Simulation summary

With LDA, we obtain for VSnSe<sub>4</sub> in P2/m a density of states within about 0.2 eV of the Fermi level of 0.568 states/eV per atom, a spin polarisation near the Fermi level of 29.00 % and a largest spin moment on one atom of 0.742 μB. With TPSS, we obtain for L12 MgAg<sub>3</sub> a density of states within about 0.2 eV of the Fermi level of 0.285 states/eV per atom and a mean Fermi velocity of 12.77 10⁵ m/s.